| crystal | symmetry | case | method | calculated smallest direct gap [eV] |
|---|---|---|---|---|
| wurtzite GeC | - | P = 4.5 GPa | hybrid DFT (HSE06) | 4.140 |
| AlBNAs | R3m | uniaxial strain ε = -1% along [0001] | SCAN | 1.168 |